fluorite CaF2 (spin polarization neglected) was studied in r2SCAN, where its volumetric mass density equals 3.22 g/cc and its E_coh equals 5.53 eV atom⁻¹. When CaF2 (CaF2 type, Fm-3m) is measured, the density is 3.18 g/cm³. When CaF2 (Fm-3m) is measured, the cohesive energy is 370.6 kcal/mol.
CeNiCuGe2 (P4/nmm) was studied in r2SCAN, where its volumetric mass density equals 8.01 g/cc, its decomposition energy ΔEd (compound minus competing phases) equals -15 meV atom⁻¹, its E_coh equals 4.71 eV atom⁻¹ and its N(EF) equals 0.63 per eV per atom.
Within PBEsol, Hf2InC MAX phase (P6_3/mmc) is found to have a volumetric mass density of 11.66 g/cc, a decomposition energy ΔEd (compound minus competing phases) of -39 meV atom⁻¹ and a N(EF) of 0.24 per eV per atom. When it is measured, the density is 11.57 g/cm³ (theoretical density from lattice parameters).
Within r²SCAN+rVV10, Ba4Zn (I4/mmm) is found to have a volumetric mass density of 4.02 g/cc, a decomposition energy ΔEd (compound minus competing phases) of 8 meV atom⁻¹, an E_coh of 2.20 eV atom⁻¹ and a N(EF) of 0.99 per eV per atom.
C15 YIr2 (Fd-3m) was studied in r²SCAN+rVV10, where its volumetric mass density equals 14.82 g/cc, its E_coh equals 7.36 eV atom⁻¹ and its N(EF) equals 0.522 per eV per atom.
Within r2SCAN, KPtSn3 (I4mm) is found to have a volumetric mass density of 7.29 g/cc, a decomposition energy ΔEd (compound minus competing phases) of 16 meV atom⁻¹, an E_coh of 3.63 eV atom⁻¹ and a N(EF) of 0.42 per eV per atom.
Er2InTe (R-3m) was studied in r2SCAN, where its volumetric mass density equals 8.40 g/cc, its decomposition energy ΔEd (compound minus competing phases) equals 84 meV atom⁻¹ and its N(EF) equals 0.36 per eV per atom.
Within r2SCAN, Ti2FeSi2 (C2/m) is found to have a volumetric mass density of 4.94 g/cc, a decomposition energy ΔEd (compound minus competing phases) of 59 meV atom⁻¹, an E_coh of 5.32 eV atom⁻¹ and a N(EF) of 0.42 per eV per atom.
Bi3Se2Br (I4/mmm) (spin polarization neglected) was studied in r²SCAN+rVV10, where its volumetric mass density equals 7.78 g/cc, its E_coh equals 2.46 eV atom⁻¹ and its N(EF) equals 0.645 per eV per atom.
Within r2SCAN, Ag16Cd7MnSi8O32 (P1) is found to have a volumetric mass density of 6.45 g/cc, a decomposition energy ΔEd (compound minus competing phases) of 88 meV atom⁻¹ and an E_coh of 4.38 eV atom⁻¹.
Within r²SCAN+rVV10, Li2Sn2S3 (C2/m) is found to have a volumetric mass density of 3.86 g/cc, a decomposition energy ΔEd (compound minus competing phases) of 44 meV atom⁻¹ and an E_coh of 3.66 eV atom⁻¹.
Within r2SCAN, Mn2Fe3Al4 (P-3m1) (no spin) is found to have a volumetric mass density of 6.14 g/cc, an E_coh of 3.74 eV atom⁻¹ and a N(EF) of 1.334 per eV per atom.